r2SCAN+rVV10 run on bare amorphous HfO2, etch step CH3F(g) → CH3 (on 1 O) + F (on 1 Hf), with the surface's O-Hf formed, and Hf-O parted (CH3F breaking its C-F bond), 1.19 nm² cell (remark: one patch of a glass that a learned potential made) finished: F-C distance at the transition state (a bond that the reaction breaks) = 1.96 Å, lower bound on the transition state's imaginary frequency = 467 cm-1
r2SCAN+rVV10 run on bare (111)-oriented bixbyite Y₂O₃ surface, etch step CH2F2(g) → CH2F (on 1 O and 1 Y) + F (on 3 Y) (CH2F2 breaking its C-F bond), 1.94 nm² supercell finished: F-C distance at the transition state (a bond that the reaction breaks) = 2.19 Å, lower bound on the transition state's imaginary frequency = 378 cm-1